Within HSE06, a (100) slab of MgHg2Te3 (space group Cmc2_1, orthorhombic) (d_slab = 20.6 Å) is found to have an E_vac − E_CBM of 4.20 eV.
Within PBEsol, ordered AlAs0.4P0.4Sb0.2 (space group Imm2, orthorhombic) is found to have a calculated E_gap of 0.69 eV.
Within HLE17, FrAg3S2 (space group P-3m1, trigonal) is found to have an optical absorption threshold at 10 per micron of 4.105 eV, a 589 nm reflectivity of 11.33 %, an optical constant n at 589 nm of 2.015, an absorption index k at 589 nm of 0.000, an optical constant n at 193 nm of 1.137 and an absorption index k at 193 nm of 0.976.
Indium at the aluminum position (In_Al) (site 3 of 3) in Ba2Ag3Al4Sn (space group C222, orthorhombic) (1/12 substitution) was studied in LDA (remark: doubtful: it includes the strain energy of another functional's geometry), where its substitutional energy equals -0.11 eV.
A neutral Al-on-Fe antisite (site 1 of 3) in Fe3ZnAl4 (space group P4/mmm) (32-atom cell) was studied in PBEsol (remark: doubtful), where its density of electronic states g(E) within roughly 0.4 eV on either side of the Fermi level equals 0.666 states/eV per atom, its degree of spin polarisation around E_F equals -9.35 %, its total spin moment per cell equals 1.798 Bohr magnetons and its largest on-site spin moment equals 1.353 Bohr magnetons.
Within r2SCAN, IrPTe (space group P2_1/c, monoclinic) is found to have a conduction-band effective mass of 0.73 m_0.
Co4PtNi (space group P6/mmm, hexagonal) was studied in PBEsol+DMFT, where its largest long-lived d-shell local moment in the paramagnetic state equals 1.163 Bohr magnetons and its largest instantaneous d-shell magnetic moment equals 1.741 Bohr magnetons.
B6P5N (space group P-62m) was studied in RPA@r2SCAN, where its formation energy per atom equals -0.09 eV per atom.
A neutral missing ytterbium atom (v_Yb) in C15b-type YbCu4In (24-atom supercell, referenced to the pure elements) was studied in HSE06 (remark: doubtful: it includes the strain energy of another functional's geometry), where its formation energy equals 1.91 eV.
Within TM, silver at the palladium position (Ag_Pd) in TaPdCu4 (space group F-43m, cubic) (1/4 substitution) is found to have a density of electronic states g(E) within roughly 0.4 eV on either side of the Fermi level of 0.446 states/eV per atom.
Sc3As2Te (space group C2/m, monoclinic) was studied in r2SCAN+SOC, where its density of electronic states g(E) within roughly 0.4 eV on either side of the Fermi level equals 0.358 states/eV per atom.
Within LDA, the (010) surface of MnAl2 (space group Fddd) (9.8 Å film) is found to have a density of electronic states g(E) within roughly 0.2 eV on either side of the Fermi level of 0.670 states/eV per atom, a degree of spin polarisation around E_F of -49.28 % and a largest on-site spin moment of 2.286 Bohr magnetons.
A (100) slab of Pd2ZnIn2 (space group P4/mbm, tetragonal) (d_slab = 6.9 Å) was studied in PBEsol, where its electron work function equals 4.38 eV.
Within PBEsol, MnPbTeO6 (space group P312, trigonal) (remark: not the ground state; doubtful) is found to have a hole conductivity effective mass (directional harmonic mean) of 2.063 m_0.
Within LDA, the (110) surface of Ag2Cu7 (space group Immm) (8.4 Å film) is found to have an electron work function of 5.04 eV.
ordered BeZnTe0.5Se1.5 (space group Pm, monoclinic) was studied in PBEsol, where its mean nearest-neighbour (NN) distance of tellurium for a coordination number of 4 equals 2.480 Å and its mean nearest-neighbour (NN) distance of selenium for a coordination number of 4 equals 2.358 Å.
Germanium at the aluminum position (Ge_Al) (7-fold site) in YPd4Al3 (space group R-3m, rhombohedral) (1/12 substitution) was studied in r2SCAN, where its a-axis length equals 4.271 Å, its cell parameter along the c axis equals 25.47 Å, its mean distance between the dopant and its 7 nearest neighbours equals 2.716 Å and its lattice volume change on a per-atom basis equals 0.499 %.
A (100) slab of MoCo3 (space group Pmmn, orthorhombic) (d_slab = 8.0 Å) was studied in PBEsol+DMFT, where its largest long-lived d-shell local moment in the paramagnetic state equals 0.607 Bohr magnetons, its largest instantaneous d-shell magnetic moment equals 1.837 Bohr magnetons and its quasi-particle mass in units of the bare band mass equals 1.820.
Zinc at the nickel position (Zn_Ni) (12-fold site) in Ni7As2Te (space group I4/mmm, tetragonal) (7.14% Zn substitution) was studied in PBEsol+DMFT, where its largest long-lived d-shell local moment in the paramagnetic state equals 0.101 Bohr magnetons and its largest instantaneous d-shell magnetic moment equals 0.990 Bohr magnetons.
Within rev-vdW-DF2, a neutral missing oxygen atom (v_O) (site 1 of 8) in ordered Hf0.5Zr0.5GeO4 (space group Pm, monoclinic) (24-atom supercell, referenced to the pure elements) (remark: doubtful: it includes the strain energy of another functional's geometry) is found to have a formation energy of 4.77 eV.
Within r2SCAN, GdCd3 (space group P6_3/mmc, hexagonal) is found to have a calculated E_gap of 0.00 eV.
Within HISS, a (100) slab of YbMn2Ge2 (space group I4/mmm, tetragonal) (d_slab = 7.8 Å) (remark: doubtful: it includes the strain energy of another functional's geometry) is found to have a specific surface energy of 1.28 J/m^2.
Chlorine at the tellurium position (Cl_Te) (site 7 of 8) in ordered Cd0.375Zn0.625Te (space group P1, triclinic) (1/16 substitution) was studied in HSE06, where its calculated widest DOS gap near the Fermi level E_F equals 1.484 eV and its calculated E_LUMO − E_HOMO equals 0.000 eV.
Within PBEsol, KTl2AgH4 (space group Imm2, orthorhombic) (remark: doubtful: two programs disagree under PBEsol) is found to have an optical constant n at 589 nm of 3.951.
Within HSE06, arsenic at the tellurium position (As_Te) (site 2 of 4) in Cd5ZnSe2Te4 (space group P3m1, trigonal) (1/16 substitution) (remark: doubtful: a missing or small moment may come from starting with too little spin, or none) is found to have a calculated widest DOS gap near the Fermi level E_F of 1.033 eV, a total spin moment per cell of 0.000 Bohr magnetons and a largest on-site spin moment of 0.000 Bohr magnetons.
Yttrium at the niobium position (Y_Nb) (7-fold site) in Nb5Se4 (space group I4/m, tetragonal) (1/15 substitution) was studied in TM (remark: doubtful: it includes the strain energy of another functional's geometry), where its substitutional energy equals -0.89 eV.
Within r2SCAN, a neutral missing ruthenium atom (v_Ru) (11-fold site) in YRu6P4 (space group P-6m2, hexagonal) (33-atom supercell) is found to have a density of electronic states g(E) within roughly 0.4 eV on either side of the Fermi level of 0.481 states/eV per atom.
Within SevenNet-l3i5 (machine-learned potential), CoPd2PtNi8B4 (space group Cm, monoclinic) is found to have a volume of 10.2 Å^3/atom.
Within r2SCAN+rVV10, a (110) slab of Pb6S5Te (space group P2/m, monoclinic) (d_slab = 3.7 Å) is found to have an E_vac − E_VBM of 4.36 eV.
ordered Mg0.25Zn0.75MoO4 (space group C2, monoclinic) was studied in PBEsol, where its volume equals 10.8 Å^3/atom.
Within r2SCAN+rVV10, gold at the copper position (Au_Cu) (next to 2 Al, 6 Cu, 2 Ni and 2 Pt) in Pt2Ni2Cu5Al (space group C2, monoclinic) (1/15 substitution) is found to have a density of electronic states g(E) within roughly 0.4 eV on either side of the Fermi level of 0.515 states/eV per atom.
Within HSE06, a neutral Te vacancy (site 5 of 5) in Ge3Sb2SeTe5 (space group Cm) (33-atom cell) is found to have a density of electronic states g(E) within roughly 0.4 eV on either side of the Fermi level of 0.358 states/eV per atom.